Simulation summary

formula & case & theory & remark & result \\
\hline
bcc-Mo(110)/fcc-Al(111) heterostructure & listed from the bottom up, strained by up to 1.7%, each crystal's close-packed rows turned from the last one's by 12° & r2SCAN & this method missed its lab check; an idealized interface & work of adhesion between the lower Mo and the upper Al 3.89 J m⁻² \\
W-terminated WC-type WC(0001) / hcp Ru(0001) junction & listed from the bottom up, matched at 13:16 surface cells, strained by up to 1.5%, each crystal's close-packed rows turned from the last one's by 14° & r2SCAN & this method missed its lab check; an idealized interface & work of adhesion between WC (bottom) and Ru (top) 5.07 J m⁻² \\
Ru(0001)/Rh(111) interface (hcp/fcc) & the lowest in energy of 3 small samples, listed from the bottom up, strained by up to 0.3%, close-packed rows parallel, with about 25% of the atoms exchanged at random between the two interfacial planes & PBEsol & the same calculation in r2SCAN missed its lab check; the mixing is imposed, and needn't be stable & work of adhesion (W_adh) between the lower ruthenium and upper rhodium slabs, including the energy to unmix the interface 5.52 J m⁻² \\
coincidence interface of Cu(111) with Ru(0001) & matched at 13:12 surface cells, rotated by 16.1°, Ru strained by -2.7% and -2.7% & r2SCAN & this method missed its lab check; an idealized interface & adhesion energy 3.27 J m⁻² \\
C54 TiSi2(001) / 4 atomic planes of bcc Ta(110) / bcc Mo(110) junction & listed from the bottom up, matched at 6:15:16 surface cells, strained by up to 4%, each crystal's close-packed rows turned from the last one's by 1° then 0°, with a the shortest axis and c the longest & PBEsol & the same calculation in r2SCAN missed its lab check; an idealized interface & work of adhesion (between the lower TiSi2 and the Ta) 4.28 J/m²; adhesion energy of the Ta/upper Mo interface 5.35 J m⁻² \\
the hcp Ru(0001) / 2 atomic planes of bcc Mo(110) / hcp Ru(0001) junction & listed from the bottom up, matched at 15:14:15 surface cells, strained by up to 1.8%, each crystal's close-packed rows turned from the last one's by 11° then 11° & r2SCAN & this method missed its lab check; an idealized interface & adhesion energy of the Mo/upper Ru interface 4.95 J m⁻² \\
bcc-Mo(110)/fcc-Ir(111) heterostructure & listed from the bottom up, matched at 14:15 surface cells, strained by up to 1.1%, each crystal's close-packed rows turned from the last one's by 11° & r2SCAN & this method missed its lab check; an idealized interface & work of adhesion between the lower Mo and the upper Ir 5.22 J m⁻² \\
the hcp Ru(0001) / Zr-terminated CuAl2-type Zr2Si(110) junction & listed from the bottom up, matched at 4:1 surface cells, strained by up to 1%, each crystal's close-packed rows turned from the last one's by 27° & r2SCAN & this method missed its lab check; an idealized interface & Ru/Zr2Si work of adhesion, Ru lower and Zr2Si upper 4.20 J m⁻² \\